Simulation summary

When Al2InNP2 (Imm2, No. 44) is calculated with r²SCAN, the volume is 18 Å³ per atom.
We ran GGA-PBEsol on AlY3N4 (Pm-3m, No. 221) and found that its volume is 13 Å³ per atom.